DFT results

Crystal	Case	Method	Remark	Thermodynamically stable charge state with E_F at the valence band maximum of amorphous InGaZnO4 [e]	Stable charge state with the Fermi level at the conduction band minimum of a-InGaZnO4 [e]
an O vacancy near the interface of amorphous SiO2 on amorphous InGaZnO4	1.2 Å into the amorphous InGaZnO4 from interface 2, at a site bonded to 3 In	r²SCAN	one site in one model; shallow levels aren't counted; includes a wider rearrangement of the stack; a lower structure may be missing	2	0.00
V_O complex with 2 N replacing 2 neighboring O, near the a-Al2O3/a-InGaZnO4 interface	in the amorphous Al2O3, 0.6 Å away from interface 1	HSE	one site in one model; shallow levels aren't counted; a nearby site is lower; a lower state of another sort isn't counted; the defect moves or rebonds away from this site; includes a wider rearrangement of the stack	4	0.00